First-principles data

monoclinic francium zinc telluride (Fr2Zn2Te3) (C2/m, monoclinic), (010)-oriented surface, 8.9 Å thin film
functional: mBEEF
remark: doubtful: it includes the strain energy of another functional's geometry
surface energy γ: 0.10 J/m2

V2MoPd (P4/mmm), (110) surface, 4.3 Å film
functional: GGA-PBEsol
surface energy γ: 2.38 J/m2

orthorhombic scandium zinc nitride (Sc2ZnN) (Cmcm, orthorhombic), (001)-oriented surface, 8.8 Å thin film
functional: optB88-vdW
remark: doubtful: it includes the strain energy of another functional's geometry
surface energy γ: 1.66 J/m2

tetragonal AgZn4 intermetallic (I4/mmm, tetragonal), (101)-oriented surface, 8.2 Å thin film
functional: r²SCAN
surface energy γ: 0.82 J/m2

hexagonal HfPdIn intermetallic (P-62m, hexagonal), (10-10)-oriented surface, 13.1 Å thin film
functional: PET-OMAD-S (machine-learned potential)
surface energy γ: 1.69 J/m2

tetragonal HfRuPdGa intermetallic (I-4m2, tetragonal), (100)-oriented surface, 8.4 Å thin film
functional: PET-OMAD-S (machine-learned potential)
surface energy γ: 1.81 J/m2

trigonal gallium aluminum nitride (GaAl2N3) (P31m, trigonal), (10-10)-oriented surface, 4.7 Å thin film
functional: r²SCAN
surface energy γ: 2.36 J/m2

hexagonal Sc2Zn3Al intermetallic (P63/mmc, hexagonal), (10-10)-oriented surface, 4.5 Å thin film
functional: GGA-PBEsol
surface energy γ: 1.48 J/m2

YPdBC (P4/nmm), (100) surface, 7.4 Å film
functional: HSE
remark: doubtful: it includes the strain energy of another functional's geometry
surface energy γ: 1.77 J/m2

monoclinic SrCu2In5 intermetallic (C2/m, monoclinic), (001)-oriented surface, 8.1 Å thin film
functional: r²SCAN
surface energy γ: 0.70 J/m2

orthorhombic Ba2SnBi2 intermetallic (Immm, orthorhombic), (001)-oriented surface, 10.2 Å thin film
functional: r²SCAN
surface energy γ: 0.70 J/m2

tetragonal Hf4MoPd intermetallic (P4/mmm, tetragonal), (110)-oriented surface, 4.7 Å thin film
functional: optB88-vdW
remark: doubtful: it includes the strain energy of another functional's geometry
surface energy γ: 1.91 J/m2

L12 Al3Zr (Pm-3m, cubic), (111)-oriented surface, 7.1 Å thin film
functional: EAM (force field)
surface energy γ: 1.01 J/m2

tetragonal niobium gallium antimonide (Nb4GaSb2) (I4/mcm, tetragonal), (101)-oriented surface, 6.7 Å thin film
functional: GGA-PBEsol
surface energy γ: 1.95 J/m2

orthorhombic Fe3Ni2 intermetallic (Pmna, orthorhombic), (001)-oriented surface, 11.3 Å thin film
functional: BEEF-vdW
remark: doubtful: it includes the strain energy of another functional's geometry
surface energy γ: 2.02 J/m2

monoclinic iridium platinum germanide (IrPtGe2) (P21/m, monoclinic), (010)-oriented surface, 5.5 Å thin film
functional: HSE
remark: doubtful: it includes the strain energy of another functional's geometry
surface energy γ: 1.69 J/m2

Nb2Au (P4/nmm), (100) surface, 8.4 Å film
functional: GGA-PBEsol
surface energy γ: 2.32 J/m2

ScNiSn (Pnma), (100) surface, 6.6 Å film
functional: GAM
remark: doubtful: it includes the strain energy of another functional's geometry
surface energy γ: 1.58 J/m2

rhombohedral V2Mo2Al3 intermetallic (R-3m, rhombohedral), (0001)-oriented surface, 6.1 Å thin film
functional: HSE
remark: doubtful: it includes the strain energy of another functional's geometry
surface energy γ: 2.32 J/m2

β-PtO2 (Pnnm), (100) surface, 13.4 Å film
functional: HSE
remark: doubtful: it includes the strain energy of another functional's geometry
surface energy γ: 2.14 J/m2

tetragonal NbAu2Zn3 intermetallic (P4/mmm, tetragonal), (101)-oriented surface, 5.5 Å thin film
functional: WC
remark: doubtful: it includes the strain energy of another functional's geometry
surface energy γ: 1.80 J/m2

hexagonal hafnium molybdenum nitride (HfMo2N3) (P6322, hexagonal), (10-10)-oriented surface, 13.0 Å thin film
functional: GGA-PBEsol
surface energy γ: 2.57 J/m2

Zr2S3 (C2/m), (010) surface, 10.7 Å film
functional: r2SCAN+SOC
remark: doubtful: it includes the strain energy of another functional's geometry
surface energy γ: 0.76 J/m2

monoclinic barium strontium aluminum arsenide (Ba2SrAl2As4) (C2/m, monoclinic), (010)-oriented surface, 6.2 Å thin film
functional: HSE
surface energy γ: 0.86 J/m2